Calculated properties

- trigonal TiSiC2 in P3m1, trigonal, +2% biaxial strain in the (0001) plane: DFT (LDA) (remark: without LO-TO splitting) highest zone-center phonon 821 cm-1